DFT results

Within r2SCAN+rVV10 with HSE06 band edges, Fm-3m Cu(110) on F-43m NbFeSb(110) (remark: this method failed a lab check: a barrier's change between two metals on one substrate) is found to have a Schottky barrier height for electrons of 0.586 eV and a Schottky barrier height for holes of 0.670 eV.
the Co (0001)–monolayer phosphorene interface was studied in r2SCAN+rVV10 with HSE06 band edges (remark: the sheet didn't stay whole; this method failed a lab check: a barrier's change between two contacts, against spectra), where its Schottky barrier height for electrons equals 0.622 eV and its Schottky barrier height for holes equals 0.895 eV.
a film of Nb2AlC (0001) on GaP (110) was studied in r2SCAN+rVV10 with HSE06 band edges (remark: this method failed a lab check: a barrier's change between two metals on one substrate), where its Schottky barrier height for electrons equals 1.00 eV and its Schottky barrier height for holes equals 1.21 eV.
Within r2SCAN+rVV10 with HSE06 band edges, a film of SmRh (110) on cubic GeTe (110) (remark: this method failed a lab check: a barrier's change between two metals on one substrate; 4f levels left out) is found to have a Schottky barrier height for electrons of 0.376 eV and a Schottky barrier height for holes of -0.0948 eV.
Within r2SCAN+rVV10 with HSE06 band edges, Fm-3m LaSb(100) on R-3m BaSiF6(11-20) (remark: this method failed a lab check: a barrier's change between two metals on one substrate) is found to have a Schottky barrier height for electrons of 3.26 eV and a Schottky barrier height for holes of 7.06 eV.
a film of NdGa2 (0001) on Rb2Se (111) was studied in r2SCAN+rVV10 with HSE06 band edges (remark: this method failed a lab check: a barrier's change between two metals on one substrate; 4f levels left out), where its Schottky barrier height for electrons equals -0.0524 eV and its Schottky barrier height for holes equals 2.68 eV.
Within r2SCAN+rVV10 with HSE06 band edges, Fd-3m LaRh2(111) on P-4m2 HgCdTe2(001) [zincblende (100)] (remark: this method failed a lab check: a barrier's change between two metals on one substrate) is found to have a Schottky barrier height for electrons of -0.285 eV and a Schottky barrier height for holes of 0.717 eV.
a film of AcH2 (110) on InP (110) was studied in r2SCAN+rVV10 with HSE06 band edges (remark: this method failed a lab check: a barrier's change between two metals on one substrate), where its Schottky barrier height for electrons equals 0.0762 eV and its Schottky barrier height for holes equals 1.31 eV.